OH-terminated α-cristobalite SiO2(101) with 4.9 OH nm⁻² as single silanols, reaction O-SiH3* + glycol → O-SiH2(OCH2CH2OH)* + H2 (co-reactant's ligand exchange; following O-H* + SiH3(NiPr2) → O-SiH3* + HNiPr2; the grafted Si is bonded to one O of the surface), slab area 1.63 nm² per cell / r²SCAN+rVV10 / length of the new silicon–oxygen bond in the reaction product 1.65 Å / length of the new hydrogen–oxygen bond in the reaction product 0.98 Å
Si(100)-(2×1) with one Si–OH and one Si–H on every dimer (same-side OH ordering along the row), reaction O-H* + Si2Cl6 → O-Si(SiCl3)Cl2* + HCl (first ligand exchange; SiCl3 = trichlorosilyl), slab area 1.18 nm² per cell / r²SCAN+rVV10 / length of the new silicon–oxygen bond in the reaction product 1.60 Å